DFT results

Ca2Cu3NiAs4 [P-4m2], iron replacing copper (4-fold site), 1 of 12 replaced by r²SCAN → DOS within ~0.4 eV of EF 0.381 states/eV per atom, spin polarization near the Fermi level 2.84 %, total spin moment per cell 3.35 μB, maximum spin magnetic moment on a single atom 2.890 μB
GeSi8C [Cm] by SCAN+rVV10 → DOS within ~0.4 eV of EF 0.060 states/eV per atom
La9ScSn2 [P4/mmm], neutral missing tin atom, 24-atom supercell by DFT-LDA → DOS within ~0.4 eV of EF 1.367 states/eV per atom
Y8CSe3S4 [R-3m], neutral sulfur-on-selenium antisite, 32-atom supercell by DFT-LDA → DOS within ~0.4 eV of EF 0.361 states/eV per atom